Calculated properties

According to HSE03, the (010) surface of Au3In2Sn [P21/m] (7.7 Å film) has a work function of 3.94 eV.
At the DFT-PBEsol level, the (11-20) surface of Ti4AlSiC2 [P-6m2] (6.1 Å film) shows a work function of 3.20 eV.
According to DFT-HSE06, a slab cut parallel to the (11-20) plane of TiAuAl (ca. 9 Å thick) has a work function of 4.72 eV.
At the DFT-PBEsol level, a two-dimensional crystal of IrNi3Se8 [No. 164] (1 monolayer) shows a work function of 5.06 eV.
According to r²SCAN+D3(BJ)-ATM, a (100) slab of YZn2Ga2 [No. 139] (slab thickness = 10.1 Å) has a work function of 4.18 eV.
At the DFT (LDA) level, a (010) slab of LaYNiCu [No. 38] (slab thickness = 5.6 Å) shows a work function of 3.56 eV.
According to DFT-HSE06, a (010) slab of NbPtSi [No. 62] (slab thickness = 7.6 Å) has a work function of 4.56 eV.
According to DFT-HSE06, a slab cut parallel to the (11-20) plane of Hf2ZnN (~10 Å thick, indexed on the ordered crystal's axes, outermost Zn replaced by Cd) has a work function of 3.50 eV.
According to DFT-PBEsol, a (100) slab of CaCu2Zn2 [No. 139] (slab thickness = 8.2 Å) has a work function of 3.78 eV.
At the r²SCAN+D3(BJ)-ATM level, the (0001) surface of CaMg3Cu3 [P63/m] (10.6 Å film) shows a work function of 3.44 eV.
At the DFT-r2SCAN level, the (100) surface of Ca2Mg5Y [I4/mmm] (5.3 Å film) shows a work function of 3.26 eV.
According to rev-vdW-DF2, the (110) surface of TiRuRhZn [P4mm] (8.6 Å film) has a work function of 4.85 eV.
According to SG4, a (010) slab of Sc3RhGaAl2Sn2 [No. 38] (slab thickness = 17.9 Å) has a work function of 3.71 eV.
At the DFT-r2SCAN level, a (100) slab of LaCoNiAs2 [No. 119] (slab thickness = 6.1 Å) (remark: doubtful) shows a work function of 3.81 eV.
According to DFT-r2SCAN, a (001) slab of NbPtGe [No. 62] (slab thickness = 3.7 Å) has a work function of 4.26 eV.
According to DFT (LDA), the (100) surface of Sr2Au2Al [Fdd2] (8.1 Å film) has a work function of 2.45 eV.
At the vdW-DF2 level, a (010) slab of NbCo6Al5 [No. 65] (slab thickness = 18.3 Å) (remark: doubtful) shows a work function of 4.72 eV.
According to HISS, a (110) slab of V3Au2 [No. 139] (slab thickness = 4.3 Å) has a work function of 4.34 eV.
According to HISS+SOC, a (100) slab of RuSbAs [No. 14] (slab thickness = 10.8 Å) has a work function of 4.58 eV.
According to DFT-r2SCAN, a slab cut parallel to the (100) plane of Y2HfGa2 (thickness: approx. 14 Å, indexing: ordered cell) has a work function of 3.29 eV.
According to DFT-PBEsol, the (100) surface of FeCoNi3 [I4mm] (4.9 Å film) has a work function of 4.55 eV.
According to DFT-r2SCAN, a slab cut parallel to the (001) plane of Sc2NiAl4Si2 (~9 Å thick, indexed on the ordered crystal's axes, outermost Sc replaced by Mg) (remark: doubtful) has a work function of 3.13 eV.
At the DFT (LDA) level, the (001) surface of PtPd8Sn2 [Immm] (5.9 Å film) shows a work function of 5.10 eV.
At the DFT-HSE06 level, a (110) slab of ZrPtPdIn [No. 216] (slab thickness = 9.3 Å) shows a work function of 3.99 eV.
At the r²SCAN+SOC level, a (110) slab of Mg2PdBi [No. 123] (slab thickness = 7.0 Å) (remark: doubtful) shows a work function of 3.88 eV.
According to DFT-r2SCAN, a slab cut parallel to the (001) plane of Ir6NiGa5 (slab thickness ca. 13 Å, Miller indices {110} in the underlying cubic lattice, Al substitution at the outermost Ga positions) (remark: doubtful) has a work function of 5.15 eV.
According to DFT-r2SCAN, a (100) slab of TaW5Mo [No. 42] (slab thickness = 7.9 Å) has a work function of 4.17 eV.
At the HISS level, a (110) slab of V5Cr4Zn [No. 123] (slab thickness = 6.2 Å) shows a work function of 4.93 eV.
At the r²SCAN+rVV10 level, a (001) slab of HfNbSn [No. 139] (slab thickness = 22.7 Å) shows a work function of 3.85 eV.
At the DFT-PBEsol level, the (001) surface of Ag2In [Cmcm] (4.8 Å film) shows a work function of 4.41 eV.
According to DFT-r2SCAN, a (100) film of BaFeSi3 (about 8 Å thick (on the ordered crystal's own axes), with Co for the outermost Fe) has a work function of 3.14 eV.
At the r²SCAN+rVV10 level, a (101) slab of Hf4FeSi [No. 124] (slab thickness = 6.1 Å) shows a work function of 3.87 eV.